Simulation summary

DFT-LDA predicts that In3Mg (space group Fmmm, No. 69) has an electronic density of states near the Fermi level (within about 0.4 eV) of 0.414 states/eV per atom.
AM05 predicts that Ge5C (space group P21) (+3% uniaxial strain along [010]) has an electronic density of states near the Fermi level (within about 0.4 eV) of 0.227 states/eV per atom.
r²SCAN-L predicts that Pd3Fe (space group P4/mmm, No. 123) has an electronic density of states near the Fermi level (within about 0.4 eV) of 1.024 states/eV per atom and a largest atomic spin magnetic moment of 3.376 Bohr magnetons. Measurements on Pd3Fe (AuCu3 type, Pm-3m) find an ordered moment of 2.73 μB (for Fe, literature value, atomic order possibly incomplete).
r2SCAN meta-GGA gives CrVNb4C2N4 (space group Cm, No. 8) ((100) plane strained biaxially by +3%) an electronic density of states near the Fermi level (within about 0.4 eV) of 0.385 states/eV per atom, an E_strained − E_unstrained of 37.66 meV atom⁻¹ and a mean biaxial stress (tension positive) of 19.02 GPa.
MS-PBEl gives Zn8PdNi3 (space group Pm-3m, No. 221) (remark: doubtful) an electronic density of states near the Fermi level (within about 0.4 eV) of 0.394 states/eV per atom.
r²SCAN+rVV10 gives WMg3As3 (space group Cmcm, No. 63) an electronic density of states near the Fermi level (within about 0.4 eV) of 0.349 states/eV per atom.
r²SCAN+SOC predicts that V2TaN3 (space group P31m, No. 157) has an electronic density of states near the Fermi level (within about 0.4 eV) of 0.487 states/eV per atom.
mBEEF gives Zr3HfSe6Te2 (space group P3m1, No. 156) ((0001) plane strained biaxially by +0.75%) an electronic density of states near the Fermi level (within about 0.4 eV) of 0.183 states/eV per atom.
rVV10 gives PtSnZr2Se8 (space group P3m1, No. 156) ((0001) plane strained biaxially by +1%) an electronic density of states near the Fermi level (within about 0.4 eV) of 0.194 states/eV per atom, an E_strained − E_unstrained of 1.956 meV atom⁻¹ and a mean biaxial stress (tension positive) of 1.210 GPa.
HISS gives Hf6W3Pd2Au (space group Cmmm) an electronic density of states near the Fermi level (within about 0.4 eV) of 0.572 states/eV per atom and an enthalpy of mixing ΔH_mix from the P4/mmm end members Hf2WPd and Hf2WAu of 8.038 meV atom⁻¹.
OFR2 gives Sr2LaAl9 (space group R-3m) an electronic density of states near the Fermi level (within about 0.4 eV) of 0.463 states/eV per atom.
r2SCAN meta-GGA predicts that Ag3ZnMg2Sr2Si4 (space group Cm, No. 8) has an electronic density of states near the Fermi level (within about 0.4 eV) of 0.360 states/eV per atom.
r2SCAN meta-GGA gives Ta2Y4LaO12 (space group Cm, No. 8) (remark: doubtful: a missing or small moment may come from starting with too little spin, or none) an electronic density of states near the Fermi level (within about 0.4 eV) of 0.080 states/eV per atom.
revTPSS gives Co2ZnMnSe4 (space group P-42m, No. 111) an electronic density of states near the Fermi level (within about 0.4 eV) of 0.702 states/eV per atom, a spin polarization ratio near the Fermi energy of -6.47 % and a largest atomic spin magnetic moment of 4.051 Bohr magnetons.
HSE06+D3(BJ) predicts that Hf3N2 (space group C2/m, No. 12) has an electronic density of states near the Fermi level (within about 0.4 eV) of 0.220 states/eV per atom and a highest Gamma-point phonon wavenumber of the calculated cell of 562.7 1/cm.
r²SCAN+SOC predicts that ZnW2O4 (space group Fd-3m, No. 227) ((111) plane strained biaxially by -1.5%) has an electronic density of states near the Fermi level (within about 0.4 eV) of 0.394 states/eV per atom.
PBEsol+SOC gives CoAgGaSe2S (space group P1) (remark: not the ground state) an electronic density of states near the Fermi level (within about 0.4 eV) of 0.449 states/eV per atom, a largest atomic spin magnetic moment of 2.205 Bohr magnetons and a maximum absolute site-resolved orbital moment m_orb of 0.187 Bohr magnetons.
HSE06 hybrid DFT predicts that FeBe3 (space group P4/mmm) (-0.8% uniaxial strain along [110]) (remark: not the ground state; doubtful: it relaxed to a cell whose proportions differ from the given one's by over 8%) has an electronic density of states near the Fermi level (within about 0.4 eV) of 0.237 states/eV per atom, a highest Gamma-point phonon wavenumber of the calculated cell of 594.4 1/cm, a largest atomic spin magnetic moment of 2.366 Bohr magnetons, an E_strained − E_unstrained of 0.375 meV atom⁻¹ and an axial stress under uniaxial loading (tensile positive) of -1.760 GPa.
DFT (PBEsol) gives Mo3TiS6Te2 (space group P3m1, No. 156) (in the ZrMo3S6Te2 lattice) an electronic density of states near the Fermi level (within about 0.4 eV) of 0.260 states/eV per atom and a largest atomic spin magnetic moment of 0.000 Bohr magnetons.
DFT (PBEsol) gives SrCaRu2Ge2 (space group P4mm) an electronic density of states near the Fermi level (within about 0.4 eV) of 0.462 states/eV per atom.
r²SCAN+rVV10 gives Zn4Au3NiSr2 (space group Amm2, No. 38) an electronic density of states near the Fermi level (within about 0.4 eV) of 0.452 states/eV per atom and an enthalpy of mixing ΔH_mix from the I4/mmm end members SrAu2Zn2 and SrNi2Zn2 of -11.49 meV atom⁻¹.
DFT (PBEsol) predicts that FeYB (space group P4/nmm, No. 129) (remark: doubtful: it relaxed to a cell whose proportions differ from the given one's by over 8%) has an electronic density of states near the Fermi level (within about 0.4 eV) of 0.973 states/eV per atom, a spin polarization ratio near the Fermi energy of -21.52 % and a largest atomic spin magnetic moment of 0.799 Bohr magnetons.
DFT (PBEsol) predicts that MnMgSi (space group P4/nmm, No. 129) has an electronic density of states near the Fermi level (within about 0.4 eV) of 0.549 states/eV per atom, a spin polarization ratio near the Fermi energy of -9.44 % and a largest atomic spin magnetic moment of 1.739 Bohr magnetons.
optB88-vdW predicts that MoWTa2Se8 (space group P3m1, No. 156) has an electronic density of states near the Fermi level (within about 0.4 eV) of 0.371 states/eV per atom.